Simulation summary

r2SCAN gives Ta3TiC4 (#12) an average DOS within approximately ±0.4 eV of the Fermi level of 0.300 states/eV per atom.

PBE gives the (0 0 1) zinc tin trioxide surface (#12) (7.5 Å thick film) (remark: doubtful: it includes the strain energy of another functional's geometry) a surface energy per unit area of 0.83 J/m².

r2SCAN gives HgGaAlTe4 (C2) a computed band gap Eg of 1.43 eV.

r2SCAN gives ordered Al0.25Ga0.75H3 (#166) an enthalpy of mixing ΔH_mix from the Fd-3m end members AlH3 and GaH3 of 9.924 meV atom⁻¹.

vdW-DF-cx gives a nanosheet of Ge2PBr (#31) (layer count 1) an ionization energy of 5.44 eV.

optB88-vdW gives Cd3F2Cl4 (#139) a cell volume per atom of 27.9 Å3/atom.

When AlN (phase not stated) is measured, the band gap is 6.2 eV (298 K, second group's measurement, ±0.1 eV, optical absorption). HSE06@PBE gives layered hexagonal aluminium nitride a computed band gap Eg of 4.47 eV.

PET-OMat-S (machine-learned potential) gives the (0 1 0) Ta2NbC3 surface (#71) (6.7 Å thick film) a surface energy per unit area of 1.21 J/m².

PBEsol predicts that the (001) surface of Ta3N5 (Cmcm) (10.2 Å film) has a mean NN distance of 1.950 Å, a slab thickness d between the centres of the outermost atoms of 9.025 Å and a closest atom–atom distance of 1.843 Å.

PBE gives the (10-10) BaCu surface (#194) (11.6 Å thick film) an average DOS within approximately ±0.2 eV of the Fermi level of 0.786 states/eV per atom.

HSE06@PBE gives GaPSe4 (#82) a computed minimum vertical band gap of 2.777 eV.

Experimentally, GaSe (phase not stated) has an electron affinity of 3.35 eV. r2SCAN+D3(BJ) predicts that a nanosheet of delta-gallium monoselenide (#186) (layer count 1) has an EA of 3.50 eV.

PBE predicts that chlorine incorporated on the tellurium sublattice (Cl_{Te}) (next to 2 Mn and 2 Zn) in MnZn2Te3 (#8) (1 of 18 replaced) has an energy of substitution of 0.18 eV.

HSE06@PBE gives the (0 0 1) t-lanthanum orthoniobate surface (8.6 Å thick film) an EA of 2.05 eV.

LDA predicts that a nanosheet of ordered In0.5Ga0.5Se0.25S0.25Te0.5 (remark: doubtful: it includes the strain energy of another functional's geometry) has a mixing energy relative to isostructural InGaSeTe and InGaSTe sheets of -0.804 meV atom⁻¹.

revPBE gives a nanosheet of tungsten(IV) telluride an E_vac − EF of 4.37 eV.